We ran r2SCAN meta-GGA on La3Y4S8 (lanthanum yttrium sulfide) [No. 12] and found that its shear modulus G is 44.8 GPa, its tensile modulus is 113 GPa, its Poisson's ratio σ is 0.26, its ρ is 4.62 g cm⁻³, its bulk modulus −V(∂P/∂V) is 77.7 GPa and its universal elastic anisotropy index is 1.2.
When Mg14NbBi [P-6m2] is calculated with r2SCAN meta-GGA, the avg. Bader vol. (Mg) is 16.0 Å³, the avg. Bader vol. (Nb) is 79.2 Å³ and the avg. Bader vol. (Bi) is 51.6 Å³.
When H2MnNpO6 [No. 2] is calculated with r2SCAN meta-GGA, the size of the spin moment per manganese atom with spin-orbit interaction included is 3.12 μ_B, the size of the spin moment per neptunium atom with spin-orbit interaction included is 0.31 μ_B and the total spin moment M_spin with spin–orbit coupling (SOC) is 3.97 μB per formula unit.
When La5SnSb4 (lanthanum tin antimonide) [No. 87] is calculated with r²SCAN+rVV10, the Sn 5p-band center vs. E_F (occupied states) is -0.77 eV, the occupation n_5s per Sb atom is 1.5, the Sb 5s-band center vs. E_F (occupied states) is -8.33 eV, the occupation n_5p per Sb atom is 3.8 and the Sb 5p-band center vs. E_F (occupied states) is -1.54 eV.
When ZrWGe (zirconium tungsten germanide) [No. 62] is calculated with r2SCAN meta-GGA, the Fermi-level DOS including spin-orbit effects is 0.37 per eV per atom.
When NbCuGe (niobium copper germanide) [No. 129] is calculated with r2SCAN meta-GGA (remark: metallic, and in good metals electrons carry most of the heat), the Pugh's ratio B/G is 2.15, the v_l is 5.80 km/s, the S-wave velocity V_S is 3.11 km/s, the average speed of sound is 3.47 km/s, the θ_Debye is 421 K and the amorphous limit of the lattice thermal conductivity is 1.1 W/m·K.
When beta-I2Pt [No. 14] is calculated with r²SCAN+rVV10, the Pugh's ratio B/G is 1.63, the v_l is 2.08 km/s, the S-wave velocity V_S is 1.21 km/s, the average speed of sound is 1.34 km/s, the θ_Debye is 125 K and the amorphous limit of the lattice thermal conductivity is 0.25 W/m·K.
When NaFeF6 [P42nm] is calculated with r²SCAN+U, the formation enthalpy is -2.2 eV/atom.
We ran r2SCAN meta-GGA on Sb-121 Mossbauer data on C2GeSbZr4 [No. 187] and found that its antimony isomer shift referenced to InSb is 0.23 mm/s, its Sb quadrupole coupling constant is 9.97 mm/s, its electric field gradient (EFG) V_zz at antimony nuclei is -22.7 ×10²¹ V/m² and its Sb-site field-gradient asymmetry parameter is 0.00.
When HfVMn2 [Fm-3m] is calculated with r2SCAN meta-GGA, the magnetic moment at the Hf site is -0.31 μ_B, the magnetic moment at the V site is -2.28 μ_B and the magnetic moment at the Mn site is 3.07 μ_B.
We ran r²SCAN+rVV10 on CaSnSb2 (calcium tin antimonide) [No. 140] and found that its electric field gradient (EFG) V_zz at calcium nuclei is 0.33 ×10²¹ V/m², its Ca-site field-gradient asymmetry parameter is 0.00, its size of the Ca NMR quadrupolar coupling C_Q is 0.330 MHz, its maximum calcium nuclear quadrupole resonance (NQR) frequency is 0.071 MHz, its electric field gradient (EFG) V_zz at tin nuclei is 1.35 ×10²¹ V/m² and its Sn-site field-gradient asymmetry parameter is 0.00.
We ran r2SCAN meta-GGA on CaMg3 [P63/mmc] and found that its C11 is 41.5 GPa, its C12 is 33.3 GPa, its C13 is 15.6 GPa, its C33 is 71.7 GPa and its C44 is 20.6 GPa.
We ran r2SCAN meta-GGA on the Ta-Rh-Pt-Cu compound TaRhPtCu [No. 119] and found that its mean ε2 over 800–2500 nm (interband only, no Drude term) is 15.
We ran HSE06 hybrid DFT on ZnSc2VO6 [P1] and found that its calculated direct band gap is 2.97 eV.
We ran r2SCAN meta-GGA on CK2O7PSc [No. 11] and found that its average K Bader charge is 0.88 e, its average Sc Bader charge is 2.17 e, its average C Bader charge is 2.36 e, its average P Bader charge is 3.88 e and its average O Bader charge is -1.45 e.
When the La-Ru-Ag compound La8RuAg2 [No. 12] is calculated with r2SCAN meta-GGA, the hyperbolic bandwidth is 0.00 eV and the mean ε2 over 800–2500 nm (interband only, no Drude term) is 50.